Calculated properties

the elementary step SiHBr3* → SiBr3* + H* over the silicon-terminated (021) facet of C49-phase TiSi2 (axis convention a < c < b) was studied in optB88-vdW//rev-vdW-DF2 (remark: the same calculation in rev-vdW-DF2 missed its lab check), where its ETS − EIS, with the adsorbed reactant as initial state equals 0.18 eV and its ETS − E(gas-phase reactant) equals -0.36 eV. The sodium interstitial in zinc-blende AlAs in F-43m, no. 216 was studied in HSE06 (remark: a lower state may be missing; this method missed its lab check), where its most positive stable charge state equals 1 e and its lowest charge state that is stable equals 0.00 e. An In atom (bonded to 6 O; 3.76 Å from the defect) at an O vacancy holding one H (charge +1; as H on metal; the missing O was bonded to 1 In and 3 Zn; nearest metals Zn at 1.8 Å, In at 2.1 Å, Zn at 2.3 Å, Zn at 2.5 Å and Zn at 3.6 Å) in amorphous In-Ga-Zn oxide (In:Ga:Zn = 1:1:2) was studied in LAK on r²SCAN geometries (remark: such values missed their lab check, which had only other elements; a learned potential made the glass), where its ¹¹⁵In nuclear quadrupole coupling constant (C_Q) equals -292 MHz. Within rev-vdW-DF2, the band of the N-C stretch of CH3 bonded to N (mixed with the C-C stretch of CH3 bonded to C; 2 modes per cell) at the reacting site after the step O-H* + O-Hf(NEtMe)3* → (O)2Hf(NEtMe)2* + HNEtMe (earlier: Hf(NEtMe)4 binds at O-H and loses NEtMe as HNEtMe) on OH-terminated amorphous SiO2 (4.1 OH nm⁻²) (1.5 nm² per periodic cell) (remark: such values missed their lab check in r2SCAN+rVV10; one small patch, and a learned potential made the glass; the product may have lower forms) is found to have an intensity-weighted ⟨ν̃_harm⟩ of 967 cm⁻¹. Within PBEsol on r²SCAN geometries, glide on (001) with slip vector 1/2[110] in Pd in Fm-3m, no. 225 (remark: not checked against measurements) is found to have a γus (normal relaxation only) of 828 mJ/m². Within r²SCAN+rVV10, Pca2₁ ZrO2 with 6.25% Mg on cation sites, compensated by vacancies on 3.12% of O sites (0 GPa, one Zr30Mg2O62 quasirandom supercell, spatially uniform +P to −P switching, cross-plane oxygen motion through Pbcm) (remark: this method missed its lab check; real films switch at far lower fields) is found to have a theoretical intrinsic coercivity from the steepest slope of the polarization-reversal path, forward of 19.9 MV/cm and an intrinsic coercive field for backward switching, from the steepest slope of the energy path of 12.6 MV/cm. a shorted capacitor of wurtzite Al0.67Sc0.33N (0001) between Ti-ended TiN(111) electrodes (8 cation planes thick, ordered alloy with zigzag chains of the rarer cation, rock-salt TiN strained to fit the film, single domain, with 1/3 N added for each outermost cation at its top interface) was studied in LDA on r²SCAN+rVV10 geometries (remark: not checked against measurements; the electrode is strained by up to 5.6%; an interface reacted), where its energy difference between the two polarisation directions (upward minus downward) equals -0.56 J m-2. The reaction O-H* + Ru(tmm)(CO)3 → O-Ru(CO)3(tmm·H)* (Ru(tmm)(CO)3 = tricarbonyl(trimethylenemethane)ruthenium) at a full inhibitor layer of 3-hexyne (bound by hexyne + H* → C6H11*; 3.0 per nm²) on m-ZrO2(-111) hydroxylated with 4.5 bridging OH nm⁻² (10 Pa gas pressure, 1.33 nm² cell) was studied in transition-state theory on r²SCAN+rVV10 (remark: not checked against measurements; a higher saddle may lie on the way; with estimated vibrations), where its Arrhenius activation energy of the reaction from the adsorbed state at 250 °C equals 3.45 eV, its log₁₀ of the Arrhenius prefactor for the surface reaction starting from the adsorbed state, in s⁻¹, at 250 °C equals 13.2, its log10 of the rate constant from the adsorbed state in s⁻¹ at 250 °C equals -20.0, its common logarithm of the rate coefficient for the reverse process (per second) at 250 °C equals 6.4 and its log10(forward TOF / s⁻¹) at 250 °C, without the back reaction equals -30.0. gaseous SiF3(SMe) (name: trifluoro(methanethiolato)silane) was studied in B2GP-PLYP-D3(BJ)//ωB97X-D3(BJ) (remark: not checked against measurements), where its vertical IP equals 10.21 eV, its adiabatic ionization energy equals 9.73 eV, its adiabatic electron affinity (anion is a weakly bound complex of fragments) equals 0.73 eV and its anion VDE (anion is a weakly bound complex of fragments) equals 4.31 eV. Within HSE06 on r²SCAN geometries, a Zn atom (bonded to 4 O; 3.92 Å from the defect) at an O vacancy (charge +2; the missing O was bonded to 4 In; nearest metals In at 1.8 Å, In at 2.2 Å, In at 2.2 Å, In at 2.8 Å and In at 3.6 Å) in amorphous oxide with a metal composition of In:Ga:Zn = 5:1:6 (remark: such values missed their lab check; a learned potential made the glass; includes a lasting rearrangement of the glass) is found to have a nuclear quadrupole coupling constant C_Q of ⁶⁷Zn of -25.5 MHz. Within ωB97M-V//r²SCAN+rVV10, HfCl4 adsorbed on GaN(10-10), with one NH2 on each top Ga and one H on each top N (coverage 1.01 per nm², intact) (remark: not checked against measurements) is found to have an adsorbate binding energy Eb (more negative = stronger binding) of -2.62 eV. one V atom on free-standing monolayer 1T-HfS2 with one S vacancy in the upper face (where it lands from below) was studied in r²SCAN+rVV10, where its V Bader charge equals 0.77 e, its closest V–S distance equals 2.25 Å and its closest V–Hf distance equals 2.85 Å. Within LDA, wurtzite-type AlN with lutetium substituted on 50% of the cation sites (0 GPa, one Al24Lu24N48 quasirandom supercell, spatially uniform +P to −P switching through P6_3/mmc) (remark: not checked against measurements) is found to have a polarization reversal barrier of 77.5 meV per formula unit, a total energy change on polarization reversal with the dopant configuration frozen of 3.7 meV per formula unit and a switched charge density along c divided by two (Ps) of 88.3 μC/cm². Within PBEsol (partly with r²SCAN force constants) + T-matrix and Boltzmann transport, zirconium incorporated on the silicon sublattice in 4H-SiC (4H phase at 300 K, k-type Si position, uncharged, defect conc. 1E20/cm3, relaxation-time approx.) (remark: the same calculation in r2SCAN missed its lab check; from a small supercell, whose images affect the defect strongly) is found to have a frequency below which phonons contribute 50% of κL of 2.6 THz and a phonon mean-free-path threshold below which 50% of heat conduction occurs of 970 nm. Within r²SCAN+rVV10, lanthanum–silicon co-doped tetragonal Hf0.5Zr0.5O2 (P42/nmc), on 12.5% and 6.25% of cation sites respectively, with 3.12% of O sites vacant as compensation (stress-free, Hf13Zr13La4Si2O62 SQS supercell, one configuration) (remark: the tetragonal cell is distorted, and is tetragonal only on average) is found to have a mean Born charge of lanthanum of 4.22 e, a mean Born charge of hafnium of 5.20 e, a mean Born charge of zirconium of 5.28 e, a mean Born charge of silicon of 3.60 e and a mean Born charge of oxygen of -2.59 e. Rh2Al5 in P63/mmc, no. 194 was studied in rev-vdW-DF2, where its d_min(Al-Al) equals 2.685 Å, its nearest Al–Rh separation equals 2.451 Å and its d_min(Rh-Rh) equals 3.090 Å. perovskite-phase CaZrO3 (coherent (111) film at -2% biaxial strain, one P21/c domain, pseudocubic axes a, b, c from shortest to longest, 0 K, strain held constant) was studied in r²SCAN+rVV10 with PBEsol's Born charges and ε∞ (remark: not checked against measurements), where its secant permittivity along the film normal between ±1 MV/cm equals 36.3, its P_ind normal to the film (E = 1 MV/cm) equals 3.13 μC/cm² and its energy density ∫E dP on charging to 1 MV/cm along the surface normal equals 1.56 J/cm³. the Sb–I pair (neutral atoms, isolated) (lowest-lying state found, central collision (b = 0), energy in the centre-of-mass frame) was studied in scalar-relativistic LDA (remark: not checked against measurements), where its classical turning point at 1000 eV equals 0.741 Å and its classical turning point at 3000 eV equals 0.533 Å. Within GGA-PBEsol, (Mg, Ta) co-doped rutile TiO2 with 1 Mg and 2 Ta on Ti sites in 16 formula units (minimum-energy configuration among those examined, no residual stress, sp. gr. Cm, rutile parent-cell axes (a ≤ b)) (remark: not checked against measurements; the rutile cell can't hold a distortion that may lower it; functionals disagree on how polar it is; undoped rutile TiO2 comes out much too soft; includes local shifts around the defects) is found to have an average Ti polar off-centering along a of 0.010 Å, an average Ti polar off-centering along b of 0.010 Å and a mean Ti polar displacement ⟨uc⟩ of 0.041 Å. V_O near the a-Al2O3/a-In3GaZn2O8 interface (1.3 Å into the amorphous Al2O3 from interface 1, total charge +1, reaction: H in the O vacancy → the vacancy + H on a nearby anion) was studied in r²SCAN + harmonic transition-state theory (remark: one path at one site in one model; an end point may not be fully relaxed; only H's modes are counted; no tunnelling; not checked against measurements), where its KIE (kH/kD) of the reverse reaction at 125 °C equals 4.6 and its KIE (kH/kD) of the reverse reaction at 400 °C equals 2.6. Au3In in Pmmn, no. 59 (DFT-r2SCAN optimised structure, a0 < c0 < b0) was studied in LAK, where its Sharvin conductance per unit area through the (111) plane equals 0.807 ×10¹⁵ S/m². Within HSE06 on r²SCAN geometries, an O atom (bonded to 2 In and 1 Zn; 3.19 Å from the defect) at an O vacancy holding one H (charge +1; as H on metal; the missing O was bonded to 3 In; nearest metals In at 2.0 Å, In at 2.1 Å, In at 2.8 Å, In at 3.3 Å and In at 3.7 Å) in amorphous In-Zn oxide (In:Zn = 2:1) (remark: such values missed their lab check; a learned potential made the glass) is found to have a C_Q (e²qQ/h) of ¹⁷O of 5.41 MHz. Within r²SCAN-D4/SMD//B3LYP-D4, the conversion of HCl and Ge(OH)3(OGeH3) to GeH3(OH) and GeCl(OH)3 in an aqueous medium (purely implicit solvation in pure water, undissociated molecules at 1 M) (remark: checked against only a few measurements) is found to have a ΔG of reaction (25 °C) of -29.8 kJ/mol. Within PBEsol + spin-orbit coupling + Landauer transport, the Σ25 (710)[001] symmetric tilt grain boundary in bcc Ta (remark: the same calculation in r2SCAN missed its lab check) is found to have an area-specific resistance of 0.436 fΩ m², a mean electron reflectivity of 44.1 % and a Landauer conductance divided by cross-sectional area of 1.011 ×10¹⁵ S/m².